Computed values

KNi2Se3 (potassium nickel selenide) [R-3m] | r2SCAN meta-GGA | high-frequency relative permittivity 12.92 | wavenumber of the softest optical phonon 59 cm^-1 | highest phonon frequency at Γ with the non-analytical term correction 296 cm^-1 | greatest of the three principal refractive indices 4.10 | mean Born dynamical charge on Ni 0.30 e
CaHgC4 [P6/mmm] | r2SCAN meta-GGA | heat of formation -0.2 eV atom⁻¹